DFT results

DFT (PBEsol) predicts that ilmenite-type magnesium metagermanate (at 12 GPa) has a compression modulus of 231 GPa. In experiments on MgGeO3 (ilmenite, R-3) at ambient pressure, the bulk modulus is 195 GPa (diamond-anvil powder XRD).